DFT results

r2SCAN ΔSCF on r2SCAN+rVV10 geometries predicts that a surface Ru atom (bonded to 6 Al and 4 Ru, and to 3 C of the adsorbate; 0.1 Å above the adsorbate-free surface's top heavy atom) beside reacted hexafluorobutadiene (split into 3 × F (on Al and Ru) and C4F3 (on Al and Ru)) on pristine RuAl (110) facet (adsorption density 1.00 nm⁻²) (remark: its lab check passed, but had no case like this; other products may be lower) has a Ru 3d5/2 chemical shift referenced to the substrate's own Ru 3d5/2 line of 0.87 eV, a Ru 3d5/2 BE shift from the substrate line (initial-state part only) of 0.80 eV and a final-state component of the Ru 3d5/2 CLS (referenced to the substrate line) of 0.07 eV.